Simulation summary

We ran ωB97X-D3(BJ) on the transition state of the gas-phase protolysis Pt(CH3)3Cp + HBr → Pt(CH3)2CpBr + CH4 (step 2 of the 2-step singlet mechanism) and found that its Pt-C distance (bond that the reaction breaks) is 2.53 Å, its Pt-C Mayer bond order (bond that the reaction breaks) is 0.35, its H-Br distance (bond that the reaction breaks) is 2.47 Å, its H-Br Mayer bond order (bond that the reaction breaks) is 0.13, its Pt-Br distance (bond that the reaction forms) is 3.44 Å and its Pt-Br Mayer bond order (bond that the reaction forms) is 0.23.